First-principles data

Formula, Case, Functional, Remark, Distance between the chromium solute and its closest iridium neighbor [Å], Q_Bader(Cr solute) [e], Hirshfeld spin moment of the Cr solute [Bohr magnetons], Volume of the Voronoi polyhedron around the Cr solute [Å3]
Cr at the Ir/TiN coincidence phase boundary with (111) planes facing each other and Ti-terminated TiN, "optimal segregation site, A = 1.02 nm² per solute, coincidence lattice of 16:13 surface meshes, azimuthal rotation 13.9°, TiN strained by 0.8% and 0.8%", DFT (r2SCAN), "an idealized interface, with no sites tried inside the TiN", 2.67, 1.13, 2.35, 14.1